Calculated properties

AgZn₄As₃ (R-3m, #166)
functional: PET-OMAD-S (machine-learned potential)
lowest optical phonon at the zone centre (negative if imaginary): 22.53 cm⁻¹

Ti₂Co₄Al₃ (P-3m1, #164)
functional: EAM (force field)
lowest optical phonon at the zone centre (negative if imaginary): 64.10 cm⁻¹

MgZn₅Se₂Te₄ (P3m1, #156)
functional: PET-OMat-S (machine-learned potential)
lowest optical phonon at the zone centre (negative if imaginary): 24.20 cm⁻¹

BaIn₂SnO₆ (R-3, #148)
functional: SevenNet-0 (machine-learned potential)
lowest optical phonon at the zone centre (negative if imaginary): 70.25 cm⁻¹

TiAu₂In (P4/mmm, #123)
functional: SevenNet-l3i5 (machine-learned potential)
remark: doubtful: it relaxed to a cell whose proportions differ from the given one's by over 8%
lowest optical phonon at the zone centre (negative if imaginary): 44.77 cm⁻¹

LaCoIr (Imma, #74), under 5 GPa
functional: DFT (r2SCAN)
lowest optical phonon at the zone centre (negative if imaginary): 71.81 cm⁻¹

Nb₁₀Pb₇ (P-31m, #162)
functional: PET-MAD-S 1.6 (machine-learned potential)
lowest optical phonon at the zone centre (negative if imaginary): 34.54 cm⁻¹

Mn₃Ga (Pmm2, #25)
functional: MACE-MPA-0 (machine-learned potential)
lowest optical phonon at the zone centre (negative if imaginary): 100.7 cm⁻¹

C₁₈H₁₄O₂S₂ (P-1, #2), under 4 GPa
functional: PET-MAD-S 1.6+D3(BJ) (machine-learned potential)
lowest optical phonon at the zone centre (negative if imaginary): 64.91 cm⁻¹

Hf₄CoGa (P4/mcc, #124)
functional: DFT-PBEsol
lowest optical phonon at the zone centre (negative if imaginary): 61.61 cm⁻¹

C₁₁H₁₅CuCl₂N₂O₂ (P1, #1), under 2 GPa
functional: PET-MAD-S 1.6+D3(BJ) (machine-learned potential)
lowest optical phonon at the zone centre (negative if imaginary): 53.32 cm⁻¹

Ru2Co5 (R-3m)
functional: SevenNet-0 (machine-learned potential)
lowest optical phonon at the zone centre (negative if imaginary): 42.52 cm⁻¹

Rb₃TaTe₄ (I-43m, #217)
functional: DFT-PBEsol
lowest optical phonon at the zone centre (negative if imaginary): 37.67 cm⁻¹

Hf2CdC (Cmcm)
functional: PET-OMAD-S (machine-learned potential)
lowest optical phonon at the zone centre (negative if imaginary): 57.82 cm⁻¹

Co₃PtCu₃ (Imm2, #44)
functional: EAM (force field)
lowest optical phonon at the zone centre (negative if imaginary): 53.38 cm⁻¹

Ag₈Si (I4/mmm, #139)
functional: MACE-MPA-0 (machine-learned potential)
lowest optical phonon at the zone centre (negative if imaginary): 67.61 cm⁻¹

SrPb₅Te₆ (C2/m, #12)
functional: PET-MAD-S 1.6 (machine-learned potential)
lowest optical phonon at the zone centre (negative if imaginary): 31.68 cm⁻¹

RuCoCuAl (P4mm, #99)
functional: DFT (r2SCAN)
lowest optical phonon at the zone centre (negative if imaginary): 178.8 cm⁻¹

Fe₂Co₂In (R-3m, #166)
functional: PET-OMat-S (machine-learned potential)
lowest optical phonon at the zone centre (negative if imaginary): 169.2 cm⁻¹

Pt₁₀GaPb (Pmmm, #47)
functional: DFT-PBEsol
lowest optical phonon at the zone centre (negative if imaginary): 37.97 cm⁻¹

MnCN₂ (manganese carbodiimide) (P6₃/mmc, #194)
functional: hybrid DFT (HSE06)
remark: not the ground state
lowest optical phonon at the zone centre (negative if imaginary): 48.43 cm⁻¹

ordered Sr₀.₅Ca₀.₅Pt₃Al₂ (P6/mmm, #191)
functional: PET-MAD-S 1.6 (machine-learned potential)
lowest optical phonon at the zone centre (negative if imaginary): 55.25 cm⁻¹

Re2Co2Pd2GaAl (P-4m2)
functional: DFT-PBEsol
lowest optical phonon at the zone centre (negative if imaginary): 76.79 cm⁻¹

KIrSe₂ (P-3m1, #164)
functional: GAM
lowest optical phonon at the zone centre (negative if imaginary): 88.26 cm⁻¹

Mg2Hg2ZnSe5 (I-4m2)
functional: PET-MAD-S 1.6 (machine-learned potential)
lowest optical phonon at the zone centre (negative if imaginary): 20.53 cm⁻¹

As2TeO6 (Cmce)
functional: MACE-MPA-0+D3(BJ) (machine-learned potential)
lowest optical phonon at the zone centre (negative if imaginary): -102.0 cm⁻¹

TiZrBi (P4/nmm, #129)
functional: DFT-PBEsol
lowest optical phonon at the zone centre (negative if imaginary): 30.74 cm⁻¹

ordered Cs₀.₅Rb₀.₅BrF₂ (R-3m, #166)
functional: PET-MAD-S 1.6 (machine-learned potential)
lowest optical phonon at the zone centre (negative if imaginary): 46.93 cm⁻¹

FePt₂Mn (Pmmm, #47)
functional: DFT (r2SCAN)
remark: not the ground state
lowest optical phonon at the zone centre (negative if imaginary): 94.67 cm⁻¹

Ba2ZnSO6 (R-3m)
functional: PET-MAD-S 1.6 (machine-learned potential)
lowest optical phonon at the zone centre (negative if imaginary): 79.88 cm⁻¹

NaLiSnF₆ (P312, #149)
functional: PET-OMat-S (machine-learned potential)
lowest optical phonon at the zone centre (negative if imaginary): 114.9 cm⁻¹

Sc₄IrCo (P4/mmm, #123)
functional: DFT-PBEsol
lowest optical phonon at the zone centre (negative if imaginary): 55.72 cm⁻¹